First-principles data

Mn3Cl8 (C2/m)
functional: r²SCAN+U+rVV10
highest magnetic moment on any atom: 4.36 μB
μ0M: 0.00 T
energy of the lowest non-ferromagnetic order relative to the ferromagnetic state: -5 meV per magnetic atom

Rb2Be3(CN2)4 (C2)
functional: HSE06 hybrid DFT
theoretical minimum direct energy gap: 5.19 eV

zinc-blende ZnSe
functional: HSE06 hybrid DFT
theoretical bandgap energy: 2.42 eV
measured: band gap 2.67 eV (300 K, direct)

BaIr2As2 (I4/mmm)
functional: r2SCAN meta-GGA
ρ: 10.37 g/cm^3
energy relative to competing phases: -33 meV atom⁻¹
cohesive energy (E_coh): 5.16 eV atom⁻¹
DOS at the Fermi level: 0.54 per eV per atom

MnMoCl5 (C222_1)
functional: r²SCAN+U+rVV10
ρ: 3.13 g/cm^3
energy relative to competing phases: 92 meV atom⁻¹

NaMn3O6 (P1)
functional: r2SCAN meta-GGA
theoretical minimum direct energy gap: 1.14 eV

HoNiSb2 (P4/nmm), compare: mixture
functional: DFT (PBEsol)
remark: 4f levels left out
volume calculated with the PBEsol functional: 21.13 Å3/atom
E_f (PBEsol): -0.725 eV atom⁻¹

BaNbO(IO3)5 (Cc)
functional: r²SCAN+rVV10
formation energy from the elements: -1.06 eV atom⁻¹